Calculated properties

Crystal; Space group; System; measured; Functional; Remark; Result
KBr3; P-1; (110)-oriented surface, 10.9 Å thin film; -; optB86b-vdW; -; calculated band gap 1.9 eV
Hf5Ru4Ni; P4/mmm; (110) surface, 9.0 Å film; -; hybrid DFT (HSE06); -; electron work function 4.3 eV
VRuCoSi3; R3m; neutral vanadium self-interstitial, 24-atom simulation cell, with respect to the elemental phases; -; OFR2; doubtful: it includes the strain energy of another functional's geometry; defect formation energy -1.5 eV
ordered AgZnAl0.5Ga0.5Te3; P1; -; -; DFT (LDA); doubtful: it includes the strain energy of another functional's geometry; E_mix (ref. AgZnGaTe3 and AgZnAlTe3, both Cm) 0.786 meV/atom
ScCoH3; Cmcm; (100)-oriented surface, 6.9 Å thin film; -; DFT-PBEsol; -; ionization potential 3.5 eV
PtPdZn4; -; (100) thin film, ~8 Å thick, indexed on the ordered crystal's axes, outermost Zn replaced by Cd; -; hybrid DFT (HSE06); -; calculated band gap 0.0 eV
BaSrRhO3; C2/m; S substituting for O (site 2 of 3), 1 in 18; -; SevenNet-l3i5 (machine-learned potential); -; energy of substitution 2.0 eV
9R-BaRuO3; R-3m; Al substituting for Ru (site 1 of 2), 1 in 6; -; r2SCAN+D3(BJ); -; electronic DOS in a window of about ±0.4 eV centered on the Fermi energy 0.562 states/eV per atom
Hf2Co4Ga3; C2/m; (010)-oriented surface, 6.4 Å thin film; -; TASK; -; "electronic DOS in a window of about ±0.2 eV centered on the Fermi energy 0.472 states/eV per atom; spin polarization around the Fermi energy -11.94 %"
Zr2Co2Cu; P4/mbm; (101)-oriented surface, 12.2 Å thin film; -; HSE12s; -; electron work function 3.4 eV
La6CN2O3; C2/m; -; -; DFT-PBEsol; -; electronic DOS in a window of about ±0.4 eV centered on the Fermi energy 0.260 states/eV per atom
GeSi13; Cm; P substituting for Si (site 8 of 13), 3.85% P; -; DFT (r2SCAN); -; "calculated max. energy gap near E_F 0.631 eV; calculated energy separation between the highest filled and lowest empty states 0.000 eV"
InTaO4; Cmmm; (100)-oriented surface, 6.8 Å thin film; -; hybrid DFT (HSE06); -; E_vac − E_CBM 5.3 eV
V6Mo2Mn; C2/m; (010)-oriented surface, 8.5 Å thin film; -; WC; -; calculated band gap 0.0 eV
BaSO4; Pnma; neutral S vacancy, 48-atom cell; -; GW (G0W0 from r2SCAN); -; calculated energy separation between the highest filled and lowest empty states 4.766 eV
CsNa2Bi; Pmmn; neutral cesium vacancy defect, 32-atom simulation cell, with respect to the elemental phases; -; DFT-PBEsol; -; defect formation energy 1.8 eV
CdAs2; I4_122; antimony at the arsenic position, site fraction 1/16; undoped CdAs2 (I4122): band gap = 1.0 eV (298 K); hybrid DFT (HSE06); -; "calculated max. energy gap near E_F 0.884 eV; calculated energy separation between the highest filled and lowest empty states 0.884 eV"
Ta5BGe3; P63/mcm; neutral C interstitial, 36-atom cell, from the pure elements; -; DFT-PBEsol; -; defect formation energy 2.6 eV
Cd2HgSeTe2; P3m1; chlorine at the selenium position (site 1 of 2), site fraction 1/6; -; DFT (LDA); doubtful: it includes the strain energy of another functional's geometry; energy of substitution 0.2 eV
CoCuAl2; Fm-3m; lithium at the copper position, site fraction 1/8; -; BEEF-vdW; -; electronic DOS in a window of about ±0.4 eV centered on the Fermi energy 0.535 states/eV per atom
Th2NSbO; I-4m2; (100)-oriented surface, 10.0 Å thin film; -; DFT (LDA); -; calculated band gap 0.0 eV
Ti2TaMo6; C2/m; -; -; EAM (force field); -; "polycrystalline shear modulus in the Voigt-Reuss-Hill approximation 93.15 GPa; VRH-averaged elastic modulus E 243.2 GPa; ν (Hill average) 0.306; polycrystalline longitudinal elastic wave velocity v_l 5.857 km s⁻¹; aggregate shear-wave velocity V_S 3.099 km s⁻¹; Debye temperature from elastic constants 407.4 K"
FeAu3Al2; P4/mmm; -; -; DFT-PBEsol; -; volume 15 A^3/atom
CaGa4O7; C2/c; Mo substituting for Ga (site 2 of 2), 1 in 16; -; r2SCAN+rVV10; doubtful: it includes the strain energy of another functional's geometry; energy of substitution 3.3 eV
RhPdO2 delafossite; -; (10-10)-oriented surface, 4.4 Å thin film; -; DFT-PBEsol; -; surface energy γ 1.2 J/m2
InBiSe2; R-3m; (10-10) surface, 8.5 Å film; -; DFT (r2SCAN); -; E_vac − E_CBM 3.9 eV
rock-salt SnTe; Fm-3m; nitrogen at the tellurium position, site fraction 1/16; -; DFT (LDA); -; calculated energy separation between the highest filled and lowest empty states 0.000 eV
Sc4CSn2; I4/mmm; -; -; PET-MAD-S 1.6 (machine-learned potential); -; "second-order elastic constant C44 16.49 GPa; ν (Hill average) 0.296; polycrystalline longitudinal elastic wave velocity v_l 5.146 km s⁻¹; aggregate shear-wave velocity V_S 2.772 km s⁻¹; Debye temperature from elastic constants 332.4 K"
Nb2RhAu2; Immm; (110)-oriented surface, 9.3 Å thin film; -; r2SCAN+SOC; -; electron work function 4.8 eV
Ti6CuAl; P-6m2; -; -; r2SCAN-L; -; electronic DOS in a window of about ±0.4 eV centered on the Fermi energy 1.296 states/eV per atom
Ti8Al4CN3; P-3m1; -; -; optB88-vdW; -; electronic DOS in a window of about ±0.4 eV centered on the Fermi energy 0.451 states/eV per atom
Sr4Pd4Au4As4BiSb3; I4mm; -; -; HSEsol; -; calculated band gap 0.0 eV